## gas-phase dissociative ionization e⁻ + IrCp(CO)(thf) → IrCp(CO)⁺ + THF + 2 e⁻, thf: tetrahydrofuran
B2GP-PLYP-D3(BJ)//ωB97X-D3(BJ) results
remark: not checked against measurements
thermochemical threshold at 0 K: 8.28 eV

## the gas-phase ion-pair formation e⁻ + Nb(O)Et3 → Nb(O)Et2⁺ + C2H5⁻ + e⁻
ωB97M-V//ωB97X-D3(BJ) results
remark: not checked against measurements
thermochemical threshold at 0 K: 9.30 eV

## gas-phase dissociative ionization e⁻ + GaMe3(thf) → GaMe2(thf) + CH3⁺ + 2 e⁻, thf: tetrahydrofuran
PBE0-D3(BJ)//ωB97X-D3(BJ) results
remark: not checked against measurements
thermochemical threshold at 0 K: 13.26 eV

## gas-phase dissociative electron attachment e⁻ + V(NtBu)I3 → VI3⁻ + NtBu
r²SCAN-D4//ωB97X-D3(BJ) results
remark: not checked against measurements; the double hybrid and the other functionals disagree
thermochemical threshold at 0 K: 1.21 eV

## gas-phase ion-pair formation e⁻ + CoH(cod) → Co(cod)⁺ + H⁻ + e⁻, cod: 1,5-cyclooctadiene
PBE0-D3(BJ)//ωB97X-D3(BJ) results
remark: not checked against measurements; a ground state's spin is unsure
thermochemical threshold at 0 K: 7.28 eV

## the gas-phase dissociative ionization e⁻ + PdCl2(tmeda) → PdCl2 + tmeda⁺ + 2 e⁻, tmeda: tetramethylethylenediamine
B2GP-PLYP-D3(BJ)//ωB97X-D3(BJ) results
remark: not checked against measurements
thermochemical threshold at 0 K: 10.55 eV

## gas-phase dissociative electron attachment e⁻ + InMe(NHtBu) → In(NHtBu) + CH3⁻
CCSD(T)//ωB97X-D3(BJ) results
remark: not checked against measurements
thermochemical threshold at 0 K: 0.69 eV

## the gas-phase dissociative electron attachment e⁻ + MgCp(iPr) → Mg(iPr) + Cp⁻
CCSD(T)//ωB97X-D3(BJ) results
remark: not checked against measurements
thermochemical threshold at 0 K: 1.87 eV

## gas-phase dissociative electron attachment e⁻ + V(NHMe)4 → V(NHMe)3⁻ + NHMe
PBE0-D3(BJ)//ωB97X-D3(BJ) results
remark: not checked against measurements
thermochemical threshold at 0 K: 2.66 eV

## the gas-phase dissociative ionization e⁻ + TaCl4(NH2) → TaCl3(NH2)⁺ + Cl + 2 e⁻
CCSD(T)//ωB97X-D3(BJ) results
remark: not checked against measurements
thermochemical threshold at 0 K: 10.64 eV

## gas-phase dissociative ionization e⁻ + NbCl4(NHtBu) → NbCl3(NHtBu) + Cl⁺ + 2 e⁻
ωB97M-V//ωB97X-D3(BJ) results
remark: not checked against measurements
thermochemical threshold at 0 K: 15.81 eV

## the gas-phase ion-pair formation e⁻ + ZrCl(NMe2) → ZrCl⁻ + NMe2⁺ (rearranged) + e⁻
CCSD(T)//ωB97X-D3(BJ) results
remark: not checked against measurements; a ground state's spin is unsure
thermochemical threshold at 0 K: 8.66 eV

## gas-phase dissociative ionization e⁻ + WCl5(NHtBu) → WCl4(NHtBu) + Cl⁺ + 2 e⁻
r²SCAN-D4//ωB97X-D3(BJ) results
remark: not checked against measurements
thermochemical threshold at 0 K: 15.28 eV

## dissociative electron attachment to gas-phase Fe(CO)(NO)2 producing Fe(NO)2⁻ and CO
B2GP-PLYP-D3(BJ)//ωB97X-D3(BJ) results
remark: not checked against measurements
thermochemical threshold at 0 K: -0.97 eV

## the gas-phase ion-pair formation e⁻ + Cr(CO)5(NH3) → Cr(CO)5⁻ + NH3⁺ + e⁻
ωB97M-V//ωB97X-D3(BJ) results
remark: not checked against measurements
thermochemical threshold at 0 K: 9.37 eV

## EI channel yielding rearranged C5HF6O2⁺ and neutral GaCl2 from gas-phase GaCl2(C5HF6O2), with 2 electrons outgoing, hfac: hexafluoroacetylacetonato
r²SCAN-D4//ωB97X-D3(BJ) results
remark: not checked against measurements
thermochemical threshold at 0 K: 14.39 eV

## the gas-phase dissociative ionization e⁻ + Cr(CO)4(SMe2) → Cr(CO)4⁺ + Me2S + 2 e⁻
r²SCAN-D4//ωB97X-D3(BJ) results
remark: not checked against measurements; a ground state's spin is unsure
thermochemical threshold at 0 K: 9.31 eV

## gas-phase dissociative ionization e⁻ + P(OH)(OiPr)2 → P(OH)(OiPr)⁺ + OiPr + 2 e⁻
PBE0-D3(BJ)//ωB97X-D3(BJ) results
remark: not checked against measurements
thermochemical threshold at 0 K: 10.42 eV

## gas-phase dissociative electron attachment e⁻ + CrO2(OiPr)2 → CrO2(OiPr)⁻ + OiPr
PBE0-D3(BJ)//ωB97X-D3(BJ) results
remark: not checked against measurements; the double hybrid and the other functionals disagree
thermochemical threshold at 0 K: 0.40 eV

## the gas-phase dissociative ionization e⁻ + As(NEt2)2(OH) → As(NEt2)(OH)⁺ + NEt2 + 2 e⁻
r²SCAN-D4//ωB97X-D3(BJ) results
remark: not checked against measurements
thermochemical threshold at 0 K: 8.31 eV

## the gas-phase ion-pair formation e⁻ + PH2(NMe2) → PH2⁻ + NMe2⁺ (rearranged) + e⁻
PBE0-D3(BJ)//ωB97X-D3(BJ) results
remark: not checked against measurements
thermochemical threshold at 0 K: 7.41 eV

## the gas-phase dissociative ionization e⁻ + Si(NEtMe)(OMe)2 → Si(OMe)2 + NEtMe⁺ (rearranged) + 2 e⁻
CCSD(T)//ωB97X-D3(BJ) results
remark: not checked against measurements
thermochemical threshold at 0 K: 7.16 eV

## gas-phase dissociative ionization e⁻ + SeCl(OtBu) → SeCl + OtBu⁺ (rearranged) + 2 e⁻
CCSD(T)//ωB97X-D3(BJ) results
remark: not checked against measurements
thermochemical threshold at 0 K: 8.42 eV

## gas-phase dissociative ionization e⁻ + LaCl3(NHMe2) → LaCl3⁺ + HNMe2 + 2 e⁻
CCSD(T)//ωB97X-D3(BJ) results
remark: not checked against measurements
thermochemical threshold at 0 K: 11.68 eV